Li3Cu2W4O16 in P1, #1
functional: r2SCAN
per-atom electron population of the occupied Cu(3d) states: 9.1
normalized first moment of the occupied Cu 3d projected density of states about the VBM: -2.58 eV
per-atom electron population of the occupied W(5d) states: 3.1
normalized first moment of the occupied W 5d projected density of states about the VBM: -4.74 eV
per-atom electron population of the occupied O(2p) states: 4.9
normalized first moment of the occupied O 2p projected density of states about the VBM: -3.10 eV

CaLaGa3O7 in P21, #4
functional: r2SCAN
effective hole mass parallel to b: 2.9 m₀
effective hole mass along a direction tilted 14° from the c axis: 3.7 m₀
m* of holes at 14° from the normal to (100): 6.5 m₀

Cu2InO4 in I41/a, #88
functional: HSE06
magnitude of the largest Cu magnetic moment within atomic spheres: 0.69 Bohr magnetons

Nb2VMo8 in P1, #1
functional: r2SCAN
ħω_p: 6.68 eV
root mean square (RMS) electron velocity on the Fermi surface: 7.33 ×10⁵ m/s
electrical resistivity times electron MFP: 8.57 ×10⁻¹⁶ Ω m²
lowest free-carrier plasma energy: 6.19 eV
maximum Drude plasma frequency: 7.20 eV
ρλ product along the best axis: 7.27 ×10⁻¹⁶ Ω m²

NiIr2Te4 in Fd-3m
functional: r2SCAN
computed Eg (with SOC): 0.00 eV

C15H18FeLiN in P-1
functional: r2SCAN+rVV10
mean atoms-in-molecules (AIM) charge on Li: 0.87 e
mean atoms-in-molecules (AIM) charge on Fe: 0.80 e
mean atoms-in-molecules (AIM) charge on C: -0.07 e
mean atoms-in-molecules (AIM) charge on N: -1.11 e
mean atoms-in-molecules (AIM) charge on H: 0.03 e

P2H in C2/m
functional: r2SCAN+rVV10 shifted to the HSE06 gap
computed absorption edge offset above Eg: 0.20 eV
energy at which direct absorption first reaches 10 per micrometre: 3.44 eV
absorption coefficient at 589 nm from direct transitions: 0.00 per μm
theoretical maximum power conversion efficiency of a 0.5 μm thick solar cell from direct absorption: 9.8 %

Sr2ScAlSe5 in Cmc21
functional: r2SCAN+rVV10 shifted to the HSE06 gap
RI at 589 nm (along a): 2.62
index of refraction along b at a wavelength of 589 nm: 2.56
c-axis refractive index at 589 nm: 2.56

Li2SrHgF8 in P-1, #2
functional: HSE06
computed VBM–CBM gap: 1.54 eV

ZnNi4O8 in R-3m
functional: r2SCAN+U
principal component of the electric field gradient at the zinc site: -3.92 ×10²¹ V/m²
asymmetry parameter η of the Zn EFG tensor: 0.01
magnitude of the Zn quadrupole coupling constant: 11.6 MHz
position of the highest-frequency peak in the zinc NQR spectrum: 3.47 MHz

YAu3Ga3 in P21/m, #11
functional: r2SCAN
bulk modulus B: 104 GPa

C12H12AgNO3S in P21, #4
functional: r2SCAN+rVV10
principal component of the electric field gradient at the silver site: -14.7 ×10²¹ V/m²
asymmetry parameter η of the Ag EFG tensor: 0.24
principal component of the electric field gradient at the nitrogen site: -6.66 ×10²¹ V/m²
asymmetry parameter η of the N EFG tensor: 0.24
magnitude of the N quadrupole coupling constant: 3.29 MHz
position of the highest-frequency peak in the nitrogen NQR spectrum: 2.66 MHz